compound; space group; theory; calculated band-gap energy [eV]
TaGa3; I4/mmm; r²SCAN+rVV10; 0.0